Computed values

1. TaAlB (Cmcm): GGA-PBEsol volume 12.4 Å³ per atom
2. Ti3AlO (Cmcm): GGA-PBEsol volume 13.5 Å³ per atom